Relaxed structures from a DFT study of interstitial H in amorphous In-Ga oxide (In:Ga = 3:1)

They can include metastable forms and reference structures, such as a clean host or a free molecule. Learned potentials proposed many of the starting structures, and made any amorphous part.

A periodic cell (Ga18HIn54O108, charge -1), relaxed in r2SCAN:
181
Lattice="13.272 0 0 0 13.272 0 0 0 13.272" pbc="T T T"
O 0.754 1.733 0.013
O 8.642 7.304 0.031
O 7.96 12.732 0.011
O 5.913 2.377 0.18
O 5.192 12.91 0.236
O 8.589 4.743 0.297
O 9.124 9.809 0.304
O 3.396 2.326 0.412
O 11.483 2.604 0.411
O 3.713 5.185 0.355
O 1.141 6.744 0.365
In 12.296 0.572 0.685
O 3.562 10.404 0.728
O 5.889 7.269 0.81
H 0.317 11.869 0.895
Ga 7.4 6.112 1.1
Ga 12.72 10.575 1.077
In 9.498 11.686 1.08
In 12.816 4.035 1.19
O 11.322 5.561 1.187
In 6.947 0.801 1.256
In 12.579 7.344 1.289
O 6.315 10.388 1.28
In 9.69 2.804 1.525
In 4.729 3.685 1.484
O 1.579 3.985 1.611
Ga 9.115 8.541 1.645
O 0.329 9.13 1.747
In 2.003 1.803 1.889
In 4.931 8.901 1.932
In 4.236 12.055 1.932
O 6.459 4.713 1.993
In 2.346 5.969 2.037
O 11.243 10.992 2.115
O 10.77 7.911 2.228
O 0.203 0.698 2.444
O 10.643 1.132 2.548
O 8.395 6.866 2.564
O 3.153 7.916 2.576
O 7.997 1.996 2.663
Ga 10.179 6.052 2.659
O 8.442 12.285 2.769
O 5.794 0.024 2.881
O 9.423 4.354 2.943
O 2.901 0.072 2.976
O 3.721 2.747 3.063
O 12.315 3.621 3.125
O 0.485 6.597 3.104
O 8.313 9.37 3.178
In 6.937 11.005 3.351
O 3.841 5.359 3.466
O 4.842 10.68 3.473
In 7.506 3.861 3.602
In 1.413 8.67 3.628
O 5.89 7.995 3.694
O 1.984 10.72 3.83
In 12.157 1.739 3.91
In 9.12 0.542 3.978
In 1.074 12.666 3.97
In 11.227 10.423 4.064
In 4.765 1.292 4.197
Ga 7.684 7.86 4.168
In 12.896 5.073 4.432
O 10.889 6.097 4.434
Ga 3.502 3.933 4.646
In 4.385 6.99 4.69
O 5.98 3.107 4.788
O 12.565 11.888 4.836
O 0.54 1.137 5.024
O 1.598 4.323 4.952
O 12.986 9.173 4.959
O 7.903 6.088 5.148
In 3.603 11.312 5.085
O 10.21 9.056 5.186
O 10.761 0.972 5.282
O 2.532 7.71 5.437
O 9.9 11.699 5.355
O 7.827 0.976 5.517
O 3.361 2.306 5.62
O 9.111 3.569 5.641
Ga 9.592 5.314 5.56
O 7.154 11.03 5.64
O 4.689 13.057 5.695
In 11.558 7.727 5.928
O 12.249 3.486 5.965
O 7.833 8.57 5.969
Ga 8.961 10.184 6.097
O 3.902 5.164 6.18
O 13.08 6.309 6.22
Ga 0.273 10.53 6.184
O 1.696 11.832 6.16
Ga 11.34 12.625 6.226
In 1.091 2.636 6.261
In 1.887 5.84 6.479
O 4.218 10.032 6.518
In 6.676 12.906 6.501
In 7.295 2.849 6.553
O 5.432 7.403 6.56
Ga 7.045 6.494 6.815
In 10.499 2.311 6.928
In 6.151 9.417 6.869
O 10.371 6.051 7.078
O 12.142 11.18 7.245
O 6.571 4.717 7.364
In 2.971 8.693 7.411
In 3.982 1.43 7.459
O 6.042 1.516 7.615
O 1.067 9.554 7.616
O 11.434 0.534 7.701
In 12.278 4.906 7.704
O 1.057 4.216 7.768
Ga 4.766 4.736 7.813
O 1.832 1.456 7.884
O 11.37 8.466 7.936
O 9.316 10.369 7.947
In 1.72 12.627 8.044
O 8.69 2.328 8.156
O 1.957 6.969 8.209
O 7.788 7.078 8.39
O 3.744 12.783 8.427
O 3.889 3.286 8.467
Ga 11.159 10.288 8.544
O 7.124 12.534 8.497
O 11.136 3.467 8.563
In 0.152 8.076 8.85
O 6.006 10.108 8.826
In 9.872 7.108 8.921
O 4.861 5.875 9.27
O 12.25 6.326 9.314
In 1.964 3.171 9.38
O 3.709 8.613 9.39
In 7.233 1.333 9.458
In 5.29 12.024 9.525
In 8.673 11.557 9.608
In 11.835 0.324 9.724
O 0.567 12.501 9.671
O 10.823 11.662 9.828
In 9.578 3.577 9.882
O 12.394 9.538 10.04
In 6.834 6.05 10.058
In 3.041 6.682 10.055
O 0.144 2.063 10.188
Ga 5.256 9.114 10.205
O 8.957 5.733 10.398
O 7.582 3.209 10.451
O 8.52 0.113 10.591
O 5.624 0.518 10.628
O 9.832 8.526 10.607
O 2.005 4.92 10.681
O 1.081 7.574 10.779
O 10.581 1.664 10.878
O 6.431 7.96 11.009
O 2.821 2.257 11.111
In 13.153 5.88 11.179
O 7.601 10.631 11.157
In 13.195 11.138 11.168
O 11.078 4.526 11.259
O 4.812 10.711 11.272
In 1.309 0.745 11.444
Ga 11.412 8.812 11.498
In 12.151 2.811 11.674
In 8.171 8.789 11.891
O 1.714 10.232 11.859
O 12.755 13.052 11.876
O 6.144 5.301 11.971
O 3.73 7.527 11.957
O 2.916 12.852 11.999
Ga 9.354 0.641 12.114
In 4.415 1.158 12.197
O 11.771 7.2 12.331
Ga 3.265 11.107 12.322
In 7.293 3.542 12.45
O 0.199 4.312 12.473
In 10.013 5.852 12.453
In 2.265 3.811 12.596
In 1.892 8.333 12.606
O 12.094 10.06 12.665
In 6.457 11.409 12.716
Ga 4.912 6.409 12.788
O 8.644 2.019 13.128
O 10.557 13.017 13.216

A periodic cell (Ga18HIn54O108, charge -1), relaxed in HSE06:
181
Lattice="13.272 0 0 0 13.272 0 0 0 13.272" pbc="T T T"
O 0.773 1.718 0.016
O 8.639 7.34 0.029
O 7.957 12.746 0.04
O 5.915 2.381 0.15
O 5.19 12.898 0.205
O 8.545 4.796 0.257
O 9.121 9.837 0.319
O 3.398 2.313 0.408
O 11.511 2.569 0.419
O 3.699 5.167 0.361
O 1.14 6.792 0.382
In 12.331 0.539 0.662
O 3.587 10.45 0.744
O 5.864 7.25 0.809
H 0.291 11.847 0.934
Ga 7.382 6.117 1.102
Ga 12.685 10.549 1.106
In 9.492 11.705 1.106
In 6.927 0.819 1.238
In 12.809 4.022 1.193
O 11.342 5.548 1.191
In 12.583 7.33 1.325
O 6.322 10.36 1.277
In 9.718 2.73 1.53
In 4.719 3.664 1.466
O 1.569 3.985 1.585
Ga 9.113 8.536 1.632
O 0.26 9.127 1.849
In 2.002 1.798 1.882
In 4.919 8.907 1.933
In 4.247 12.091 1.938
O 6.44 4.69 1.979
In 2.334 5.977 2.039
O 11.212 10.972 2.143
O 10.749 7.87 2.201
O 0.198 0.686 2.435
O 10.637 1.099 2.579
O 8.013 1.959 2.643
Ga 10.166 6.026 2.645
O 8.381 6.837 2.562
O 3.138 7.935 2.57
O 5.746 0.111 2.836
O 8.423 12.26 2.8
O 2.872 0.075 2.945
O 9.419 4.316 2.886
O 3.712 2.77 3.064
O 12.341 3.595 3.134
O 0.487 6.571 3.11
O 8.306 9.332 3.171
In 6.951 10.951 3.355
In 7.518 3.819 3.545
O 3.797 5.387 3.488
O 4.861 10.723 3.471
In 1.416 8.685 3.648
O 5.872 7.999 3.693
In 12.161 1.714 3.901
O 1.994 10.733 3.877
In 9.123 0.512 3.995
In 1.082 12.673 3.972
In 11.258 10.439 4.096
In 4.778 1.334 4.205
Ga 7.668 7.843 4.168
In 12.878 5.062 4.435
O 10.877 6.076 4.423
Ga 3.454 3.95 4.644
In 4.371 7.002 4.697
O 6.04 3.087 4.767
O 12.583 11.906 4.851
O 0.563 1.158 5.002
O 1.575 4.319 4.977
O 12.999 9.185 4.989
In 3.619 11.324 5.096
O 7.915 6.112 5.165
O 10.236 9.073 5.202
O 10.771 0.978 5.292
O 2.525 7.708 5.444
O 9.917 11.703 5.364
O 7.849 0.962 5.528
O 3.391 2.323 5.621
Ga 9.591 5.329 5.574
O 7.153 11.047 5.644
O 9.128 3.584 5.655
O 4.704 13.066 5.67
In 11.559 7.733 5.943
O 7.829 8.606 5.949
O 12.254 3.492 5.989
Ga 8.965 10.192 6.1
O 3.877 5.166 6.188
O 13.066 6.305 6.214
Ga 0.287 10.538 6.212
O 1.703 11.832 6.202
Ga 11.349 12.634 6.237
In 1.064 2.642 6.274
In 7.316 2.843 6.537
In 1.871 5.846 6.483
O 5.444 7.404 6.536
O 4.215 9.996 6.483
In 6.675 12.915 6.5
Ga 7.026 6.47 6.811
In 10.505 2.313 6.934
In 6.15 9.419 6.857
O 10.376 6.077 7.081
O 12.135 11.175 7.246
O 6.556 4.699 7.331
In 2.961 8.7 7.417
In 3.991 1.457 7.46
O 6.048 1.527 7.601
O 1.063 9.536 7.632
O 11.454 0.545 7.707
In 12.277 4.911 7.71
O 1.049 4.216 7.781
Ga 4.762 4.728 7.802
O 1.838 1.476 7.878
O 11.364 8.462 7.959
O 9.31 10.377 7.953
O 8.691 2.326 8.15
In 1.734 12.662 8.06
O 1.959 6.972 8.205
O 7.775 7.071 8.373
O 3.755 12.807 8.41
O 3.882 3.292 8.476
Ga 11.151 10.291 8.546
O 7.121 12.549 8.496
O 11.109 3.494 8.554
O 5.977 10.138 8.8
In 9.842 7.127 8.911
In 0.149 8.071 8.857
O 4.872 5.874 9.25
O 12.282 6.31 9.321
In 7.24 1.34 9.45
In 1.963 3.179 9.389
O 3.727 8.596 9.38
In 5.289 12.051 9.523
In 8.667 11.578 9.608
In 11.847 0.296 9.722
O 0.562 12.486 9.665
O 10.805 11.667 9.814
In 9.569 3.591 9.874
In 3.056 6.665 10.031
O 12.406 9.545 10.05
In 6.823 6.097 10.064
O 0.143 2.054 10.21
Ga 5.263 9.141 10.188
O 8.945 5.758 10.378
O 7.611 3.189 10.46
O 8.502 0.118 10.606
O 5.607 0.553 10.596
O 9.843 8.527 10.613
O 2.013 4.92 10.691
O 1.087 7.562 10.764
O 10.611 1.618 10.876
O 6.457 8.003 10.986
O 2.808 2.264 11.117
In 13.165 5.879 11.181
O 7.607 10.65 11.164
In 13.246 11.112 11.182
O 11.014 4.488 11.279
O 4.823 10.727 11.262
In 1.308 0.75 11.454
Ga 11.431 8.797 11.495
In 12.131 2.81 11.67
O 6.119 5.296 11.935
O 3.731 7.487 11.937
In 8.193 8.819 11.89
O 1.753 10.218 11.877
O 12.796 13.003 11.899
O 2.919 12.853 11.957
Ga 9.367 0.648 12.113
In 4.41 1.155 12.18
O 11.765 7.173 12.309
Ga 3.292 11.124 12.333
In 7.294 3.553 12.439
In 9.993 5.868 12.439
O 0.181 4.307 12.462
In 2.249 3.796 12.601
In 1.911 8.306 12.555
O 12.141 10.019 12.674
In 6.477 11.404 12.738
Ga 4.897 6.377 12.792
O 8.668 2.045 13.113
O 10.557 13.026 13.237

A periodic cell (Ga18In54O108), relaxed in r2SCAN:
180
Lattice="13.272 0 0 0 13.272 0 0 0 13.272" pbc="T T T"
O 8.698 7.383 0.028
O 7.937 12.802 0.012
O 0.707 1.88 0.066
O 5.923 2.405 0.178
O 5.157 12.923 0.246
O 8.575 4.806 0.271
O 1.2 6.654 0.345
O 9.052 9.92 0.32
O 3.404 2.318 0.424
O 11.456 2.555 0.411
O 3.737 5.175 0.378
O 3.514 10.381 0.701
In 12.267 0.489 0.783
O 5.945 7.255 0.819
In 9.525 11.804 1.009
Ga 7.447 6.121 1.125
Ga 12.114 9.934 1.124
In 6.823 0.775 1.248
In 12.821 3.938 1.176
O 11.316 5.6 1.261
In 12.684 7.197 1.316
O 6.236 10.445 1.282
In 9.656 2.617 1.463
In 4.748 3.692 1.497
O 0.449 9.11 1.504
O 1.576 3.995 1.638
Ga 9.173 8.57 1.593
In 2.024 1.805 1.902
O 11.051 8.528 1.896
In 4.962 8.868 1.938
In 4.236 11.975 1.939
O 6.5 4.714 2.035
In 2.386 5.945 2.051
O 11.43 11.332 2.066
O 0.263 0.665 2.454
O 10.678 0.993 2.481
O 8.632 6.835 2.526
O 3.159 7.913 2.55
O 7.984 1.856 2.624
Ga 10.136 5.71 2.673
O 8.536 12.162 2.792
O 9.402 4.088 2.929
O 5.804 13.207 2.924
O 2.951 0.062 3.008
O 3.72 2.748 3.07
O 12.276 3.631 3.118
O 0.506 6.623 3.13
O 8.286 9.308 3.111
In 6.932 10.991 3.335
O 3.854 5.346 3.491
O 4.833 10.611 3.506
In 7.475 3.703 3.59
In 1.441 8.695 3.602
O 5.931 7.913 3.657
In 12.162 1.724 3.861
O 1.987 10.731 3.872
In 9.118 0.45 3.988
In 11.231 10.558 4.003
In 1.119 12.696 4.019
In 4.687 1.231 4.184
Ga 7.717 7.863 4.178
In 12.898 5.071 4.443
O 10.855 6.087 4.366
Ga 3.501 3.921 4.676
In 4.397 6.987 4.695
O 5.934 3.05 4.785
O 12.578 11.952 4.827
O 13.008 9.231 4.912
O 0.53 1.184 5.014
O 1.591 4.339 4.972
O 7.89 6.133 5.143
O 10.249 9.134 5.096
In 3.61 11.289 5.127
O 10.741 1.034 5.22
O 9.92 11.77 5.34
O 2.547 7.724 5.434
O 7.84 0.995 5.508
O 3.316 2.289 5.632
O 9.057 3.638 5.638
Ga 9.565 5.377 5.579
O 7.174 11.062 5.607
O 4.662 13.048 5.721
In 11.584 7.806 5.899
O 7.877 8.627 5.944
O 12.231 3.551 5.963
Ga 8.979 10.229 6.056
O 3.889 5.156 6.207
O 13.068 6.349 6.2
Ga 0.299 10.552 6.182
O 1.688 11.877 6.216
Ga 11.384 12.686 6.184
In 1.061 2.653 6.291
In 1.881 5.861 6.493
O 5.433 7.432 6.537
In 6.664 12.926 6.474
In 7.259 2.85 6.552
O 4.254 10.041 6.565
Ga 6.987 6.459 6.805
In 10.475 2.384 6.859
In 6.198 9.426 6.889
O 10.378 6.132 7.047
O 12.18 11.247 7.245
O 6.526 4.706 7.363
In 2.997 8.693 7.426
In 3.927 1.394 7.466
O 11.516 0.641 7.583
O 5.996 1.525 7.595
O 1.086 9.573 7.613
In 12.272 4.959 7.715
O 1.036 4.223 7.8
O 1.763 1.448 7.923
Ga 4.721 4.707 7.85
O 11.384 8.515 7.91
O 9.332 10.398 7.906
O 8.678 2.332 8.123
O 1.959 6.985 8.228
In 1.622 12.623 8.153
O 7.732 7.111 8.347
O 3.852 3.25 8.49
O 11.105 3.507 8.524
Ga 11.176 10.341 8.525
O 7.076 12.547 8.466
O 3.662 12.767 8.46
O 6.038 10.126 8.838
In 9.811 7.177 8.857
In 0.174 8.111 8.868
O 4.825 5.874 9.28
O 12.265 6.361 9.328
In 7.185 1.364 9.427
In 1.934 3.151 9.416
O 3.738 8.616 9.401
In 5.253 12.039 9.52
In 11.795 0.378 9.577
In 8.64 11.58 9.555
In 9.533 3.605 9.83
O 10.794 11.742 9.767
O 0.43 12.548 9.821
In 6.801 6.082 10.044
O 12.39 9.582 10.025
In 3.03 6.724 10.112
Ga 5.276 9.138 10.214
O 0.094 1.958 10.281
O 8.927 5.784 10.342
O 7.541 3.249 10.404
O 8.46 0.131 10.536
O 9.801 8.536 10.547
O 5.601 0.548 10.604
O 1.985 4.929 10.704
O 10.597 1.62 10.803
O 1.094 7.63 10.827
O 6.449 7.984 11.019
O 7.621 10.678 11.149
O 2.755 2.266 11.155
O 10.957 4.465 11.247
In 13.217 5.912 11.173
O 4.842 10.726 11.278
In 13.211 11.088 11.292
Ga 11.405 8.732 11.4
In 1.277 0.72 11.606
In 12.09 2.817 11.681
O 1.771 10.181 11.775
O 6.126 5.313 11.947
In 8.184 8.845 11.881
O 2.985 12.851 11.863
Ga 9.341 0.669 12.012
O 3.727 7.543 12.021
In 4.398 1.179 12.171
O 11.761 7.15 12.29
Ga 3.259 11.116 12.292
In 7.283 3.578 12.415
In 9.964 5.885 12.363
O 0.123 4.341 12.47
In 2.219 3.813 12.632
O 11.895 10.025 12.599
O 0.05 12.626 12.627
In 1.904 8.386 12.75
In 6.463 11.437 12.704
Ga 4.922 6.411 12.806
O 8.667 2.079 12.992
O 10.597 13.028 13.018

A periodic cell (Ga18HIn54O108, charge -1), relaxed in r2SCAN:
181
Lattice="13.272 0 0 0 13.272 0 0 0 13.272" pbc="T T T"
O 8.622 7.325 0.048
O 0.219 12.044 0.013
O 5.883 2.383 0.186
O 5.265 12.938 0.235
O 8.571 4.753 0.305
O 9.075 9.853 0.313
O 3.29 2.265 0.439
O 3.686 5.163 0.385
H 0.997 9.495 0.381
O 11.458 2.688 0.502
O 1.065 6.774 0.478
O 3.557 10.495 0.682
O 5.849 7.259 0.843
In 12.228 0.459 0.85
Ga 12.833 10.571 0.936
In 9.619 11.736 0.953
Ga 7.377 6.116 1.115
In 12.777 4.147 1.214
O 11.303 5.673 1.232
In 7.001 0.773 1.257
O 6.303 10.372 1.25
In 12.573 7.452 1.39
In 9.681 2.815 1.535
In 4.725 3.671 1.487
O 1.538 3.949 1.641
Ga 9.049 8.572 1.637
In 4.897 8.932 1.942
In 4.228 12.102 1.908
O 6.45 4.702 2.008
O 11.441 11.355 1.978
In 2.054 1.857 2.057
In 2.308 5.984 2.074
O 10.724 8.016 2.259
O 13.138 9.352 2.357
O 0.301 0.757 2.455
O 10.691 1.041 2.463
O 8.369 6.879 2.579
O 3.118 7.954 2.592
O 8.424 12.317 2.613
O 8.042 1.983 2.661
Ga 10.143 6.093 2.682
O 5.795 0.056 2.881
O 9.415 4.377 2.952
O 2.941 0.085 3.078
O 3.745 2.778 3.099
O 12.284 3.685 3.148
O 0.479 6.637 3.178
O 8.277 9.384 3.17
In 6.939 11.032 3.29
O 4.83 10.719 3.441
O 3.796 5.388 3.513
In 7.514 3.831 3.607
O 5.869 8.027 3.71
In 11.618 10.19 3.733
In 1.467 8.67 3.773
In 12.158 1.782 3.853
O 1.999 10.744 3.919
In 9.145 0.422 3.982
In 1.09 12.69 4.06
In 4.788 1.301 4.233
Ga 7.66 7.894 4.186
O 10.857 6.168 4.448
In 12.877 5.108 4.479
Ga 3.497 3.951 4.703
In 4.404 6.997 4.729
O 5.948 3.145 4.786
O 12.548 11.834 4.789
O 0.492 1.169 5.033
O 1.586 4.333 4.994
O 10.396 9.28 5.101
In 3.636 11.336 5.109
O 10.755 1.063 5.196
O 7.867 6.128 5.177
O 13.123 9.126 5.159
O 7.764 1.021 5.425
O 9.768 11.931 5.392
O 2.569 7.725 5.502
O 3.329 2.301 5.639
O 9.066 3.631 5.636
Ga 9.561 5.375 5.565
O 7.127 11.066 5.561
O 4.678 13.079 5.751
O 7.966 8.663 5.929
O 12.23 3.545 5.979
In 11.531 7.79 5.96
Ga 9.041 10.296 5.983
Ga 11.337 12.647 6.121
O 3.892 5.169 6.236
O 1.674 11.903 6.245
In 1.056 2.638 6.299
O 13.062 6.341 6.252
Ga 0.299 10.569 6.264
In 7.267 2.84 6.54
In 1.873 5.863 6.516
O 5.493 7.43 6.548
O 4.268 10.021 6.503
In 6.71 12.919 6.47
In 6.235 9.436 6.833
In 10.473 2.377 6.855
Ga 7.01 6.422 6.855
O 10.354 6.117 7.073
O 12.197 11.308 7.293
O 6.535 4.672 7.394
In 3.917 1.338 7.461
In 2.993 8.754 7.464
O 11.496 0.624 7.552
O 5.993 1.521 7.596
In 12.261 4.944 7.72
O 1.036 4.22 7.796
O 1.134 9.708 7.776
O 1.759 1.393 7.919
Ga 4.733 4.66 7.861
O 11.394 8.539 7.946
O 9.346 10.431 7.879
O 8.677 2.319 8.121
O 1.927 7.028 8.223
In 1.581 12.563 8.21
O 7.775 7.044 8.399
O 3.836 3.209 8.47
O 11.096 3.495 8.53
Ga 11.165 10.368 8.536
O 7.082 12.551 8.468
O 3.622 12.733 8.518
O 6.044 10.124 8.794
In 9.864 7.119 8.924
In 0.151 8.137 8.89
O 4.846 5.802 9.309
O 12.198 6.37 9.314
In 7.194 1.373 9.424
In 1.923 3.144 9.393
O 3.802 8.545 9.381
In 5.27 12.037 9.517
In 11.72 0.427 9.555
In 8.645 11.58 9.55
O 10.786 11.773 9.772
In 9.597 3.584 9.904
O 0.4 12.583 9.978
In 6.828 6.029 10.085
In 3.028 6.669 10.058
O 12.38 9.606 10.062
O 0.092 1.999 10.167
Ga 5.322 9.129 10.178
O 7.584 3.239 10.444
O 8.966 5.735 10.426
O 8.502 0.158 10.513
O 5.598 0.56 10.593
O 9.797 8.541 10.552
O 1.98 4.906 10.667
O 10.593 1.684 10.848
O 1.04 7.531 10.792
O 6.446 7.954 11.018
O 2.798 2.275 11.143
O 7.641 10.642 11.133
In 13.092 5.843 11.172
O 11.105 4.485 11.297
O 4.891 10.722 11.257
In 1.349 0.713 11.417
Ga 11.381 8.765 11.443
O 1.947 10.183 11.377
In 0.034 11.025 11.37
In 12.181 2.742 11.776
In 8.182 8.801 11.886
O 2.979 12.863 11.931
Ga 9.332 0.654 12.046
O 6.124 5.296 12.002
O 3.677 7.47 11.976
In 4.428 1.165 12.207
Ga 3.276 11.092 12.234
O 11.732 7.168 12.294
In 7.285 3.54 12.454
O 0.218 4.316 12.507
In 10.006 5.844 12.465
In 2.268 3.841 12.597
In 1.867 8.359 12.559
O 11.915 9.981 12.674
In 6.5 11.406 12.709
Ga 4.886 6.401 12.814
O 10.697 13 12.912
O 0.378 1.576 12.984
O 8.646 2.02 13.109
O 8.031 12.752 13.207

A periodic cell (Ga18HIn54O108, charge -1), relaxed in HSE06:
181
Lattice="13.272 0 0 0 13.272 0 0 0 13.272" pbc="T T T"
O 8.614 7.349 0.048
O 0.173 11.995 0.029
O 5.867 2.398 0.15
O 5.263 12.946 0.211
O 8.528 4.788 0.265
O 9.15 9.855 0.309
O 3.271 2.252 0.443
O 3.674 5.143 0.393
O 11.469 2.668 0.506
O 1.02 6.723 0.49
H 1.248 9.447 0.523
O 3.63 10.564 0.697
In 12.229 0.449 0.837
O 5.826 7.235 0.844
Ga 12.782 10.565 0.976
In 9.575 11.744 1.002
Ga 7.363 6.117 1.118
In 6.972 0.806 1.231
In 12.766 4.142 1.2
O 11.32 5.664 1.239
O 6.358 10.317 1.234
In 12.586 7.435 1.447
In 9.697 2.757 1.527
In 4.714 3.652 1.47
O 1.521 3.944 1.62
Ga 9.077 8.555 1.617
In 4.894 8.95 1.924
In 4.236 12.168 1.92
O 6.436 4.677 1.997
O 11.389 11.303 2.008
In 2.053 1.871 2.081
In 2.293 5.989 2.08
O 10.729 7.978 2.257
O 0.301 0.756 2.436
O 13.147 9.358 2.368
O 10.697 1.012 2.471
O 8.058 1.95 2.642
O 8.369 6.848 2.575
O 3.119 7.973 2.596
Ga 10.139 6.062 2.673
O 8.399 12.292 2.664
O 5.737 0.176 2.83
O 9.413 4.337 2.905
O 2.915 0.101 3.079
O 3.732 2.816 3.103
O 12.321 3.67 3.149
O 0.491 6.643 3.204
O 8.301 9.346 3.156
In 6.962 10.961 3.295
O 4.861 10.771 3.423
O 3.757 5.424 3.534
In 7.527 3.794 3.56
O 5.865 8.05 3.701
In 12.162 1.767 3.837
In 1.48 8.692 3.785
In 11.635 10.204 3.777
In 9.149 0.405 3.996
O 2.016 10.762 3.96
In 1.098 12.702 4.076
In 4.79 1.352 4.247
Ga 7.659 7.88 4.179
O 10.851 6.142 4.444
In 12.863 5.102 4.483
Ga 3.456 3.983 4.709
In 4.391 7.031 4.717
O 6.006 3.131 4.772
O 12.557 11.858 4.789
O 0.522 1.206 5
O 1.566 4.342 5.017
O 10.415 9.275 5.123
In 3.665 11.351 5.106
O 10.767 1.064 5.193
O 7.883 6.154 5.191
O 13.131 9.144 5.166
O 7.794 1.011 5.442
O 9.782 11.919 5.395
O 2.565 7.734 5.51
O 3.36 2.33 5.64
O 9.082 3.645 5.65
Ga 9.561 5.388 5.582
O 7.117 11.082 5.565
O 4.688 13.094 5.728
O 7.95 8.695 5.909
O 12.236 3.55 5.996
In 11.54 7.792 5.981
Ga 9.045 10.294 5.996
Ga 11.341 12.645 6.124
O 3.869 5.182 6.244
O 13.052 6.339 6.248
In 1.032 2.654 6.306
Ga 0.307 10.566 6.299
O 1.66 11.906 6.286
In 7.286 2.842 6.533
In 1.861 5.88 6.525
O 5.496 7.443 6.518
O 4.256 10.007 6.48
In 6.708 12.931 6.466
Ga 6.991 6.42 6.845
In 6.226 9.448 6.821
In 10.474 2.373 6.852
O 10.356 6.144 7.08
O 12.172 11.286 7.284
O 6.52 4.671 7.362
O 11.504 0.623 7.55
In 3.93 1.379 7.463
In 2.988 8.76 7.472
O 5.999 1.535 7.585
In 12.26 4.946 7.725
O 1.03 4.229 7.801
O 1.122 9.667 7.781
O 1.771 1.425 7.904
Ga 4.729 4.674 7.854
O 9.332 10.428 7.891
O 11.387 8.526 7.971
O 8.676 2.305 8.113
O 1.935 7.031 8.233
In 1.6 12.619 8.214
O 7.755 7.052 8.382
O 3.833 3.229 8.48
O 11.062 3.518 8.507
Ga 11.152 10.361 8.542
O 7.079 12.565 8.464
O 3.633 12.772 8.504
O 6.019 10.156 8.771
In 9.826 7.137 8.916
In 0.151 8.127 8.911
O 4.85 5.822 9.293
O 12.244 6.346 9.318
In 7.197 1.372 9.418
In 1.924 3.172 9.397
O 3.817 8.546 9.375
In 11.726 0.396 9.544
In 5.267 12.068 9.511
In 8.631 11.589 9.554
O 10.763 11.773 9.758
In 9.592 3.572 9.896
O 0.408 12.566 9.974
O 0.099 2.004 10.14
In 6.811 6.088 10.088
In 3.036 6.679 10.059
O 12.379 9.617 10.07
Ga 5.326 9.165 10.167
O 8.946 5.755 10.399
O 8.469 0.149 10.537
O 7.612 3.209 10.45
O 5.574 0.593 10.567
O 9.799 8.553 10.552
O 1.992 4.918 10.679
O 10.611 1.623 10.841
O 1.036 7.535 10.812
O 6.464 8.001 11.004
O 2.787 2.292 11.147
In 13.111 5.834 11.176
O 7.643 10.659 11.152
O 4.895 10.753 11.244
O 11.034 4.416 11.305
In 1.35 0.728 11.376
Ga 11.4 8.72 11.426
O 1.978 10.178 11.395
In 0.085 10.988 11.385
In 12.165 2.717 11.758
In 8.201 8.829 11.895
O 2.96 12.871 11.919
O 6.098 5.296 11.963
O 3.656 7.437 11.984
Ga 9.328 0.643 12.053
In 4.411 1.165 12.193
O 11.685 7.089 12.216
Ga 3.288 11.107 12.247
In 7.276 3.55 12.434
In 9.97 5.835 12.426
O 0.201 4.282 12.478
In 2.255 3.84 12.604
In 1.856 8.333 12.581
O 12.102 9.792 12.705
In 6.491 11.407 12.725
Ga 4.869 6.375 12.817
O 0.327 1.522 12.923
O 10.662 12.983 12.962
O 8.644 2.03 13.098
O 8.009 12.757 13.246
